Computed values

TaIrAl (10-10) (P-62m, hexagonal), 6.4-Å-thick slab | DFT-r2SCAN | mean nearest-neighbour (NN) spacing 2.581 Å | distance between the top and bottom atomic planes of the slab 4.574 Å | shortest interatomic distance 2.454 Å
Y₂Pt (001) (Pnma, orthorhombic), 17.4-Å-thick slab | DFT-r2SCAN | mean nearest-neighbour (NN) spacing 2.795 Å | distance between the top and bottom atomic planes of the slab 16.14 Å | shortest interatomic distance 2.680 Å
Rb₂SrSnTe₄ (001) (I-42m, tetragonal), 8.0-Å-thick slab | DFT-HSE06 | mean nearest-neighbour (NN) spacing 3.025 Å | distance between the top and bottom atomic planes of the slab 7.730 Å | shortest interatomic distance 2.718 Å
Li₃UO₄ (100) (I4/mmm, tetragonal), 6.7-Å-thick slab | DFT-PBEsol | mean nearest-neighbour (NN) spacing 2.043 Å | distance between the top and bottom atomic planes of the slab 4.455 Å | shortest interatomic distance 1.970 Å
BaSrSbI (11-20) (R3m, rhombohedral), 9.8-Å-thick slab | DFT-HSE06 | mean nearest-neighbour (NN) spacing 3.284 Å | distance between the top and bottom atomic planes of the slab 7.653 Å | shortest interatomic distance 3.183 Å
MgCN2 (I-42d), (110) surface, 9.5 Å film | DFT-HSE06 (remark: doubtful: the cells may differ in a second way, such as a distortion that only some of them made, so their differences needn't come from the stated change) | mean nearest-neighbour (NN) spacing 1.409 Å | distance between the top and bottom atomic planes of the slab 7.694 Å
Y₆PtZn₅ (010) (Cmmm, orthorhombic), 7.4-Å-thick slab | DFT-r2SCAN | mean nearest-neighbour (NN) spacing 3.006 Å | distance between the top and bottom atomic planes of the slab 5.191 Å | shortest interatomic distance 2.981 Å
MnIr₅, (010)-cut slab, ≈11 Å thick, Ir → Pt substitution at the outermost Ir sites | DFT-PBEsol | mean nearest-neighbour (NN) spacing 2.650 Å | thickness between the outermost atoms 9.387 Å | distance from a substituted site to the nearest host atom in the film 2.660 Å
Sb2Se3 (P21/c), sheet, 1 layer | rVV10 | mean nearest-neighbour (NN) spacing 2.635 Å | thickness between the outermost atoms 3.079 Å | unit cell dimension a 4.422 Å | lattice constant b 13.08 Å
AgBiF₄ (101) (P4/mmm, tetragonal), 13.0-Å-thick slab | DFT-HSE06 | mean nearest-neighbour (NN) spacing 2.347 Å | distance between the top and bottom atomic planes of the slab 11.56 Å | shortest interatomic distance 2.205 Å
Mg₃Y₃RhPd₂ (10-10) (P-62m, hexagonal), 19.0-Å-thick slab | DFT-r2SCAN | mean nearest-neighbour (NN) spacing 2.808 Å | distance between the top and bottom atomic planes of the slab 17.65 Å | shortest interatomic distance 2.683 Å
perovskite YVO₃ (001) (Pnma, orthorhombic), 5.2-Å-thick slab | DFT-r2SCAN | mean nearest-neighbour (NN) spacing 1.978 Å | distance between the top and bottom atomic planes of the slab 4.236 Å | shortest interatomic distance 1.850 Å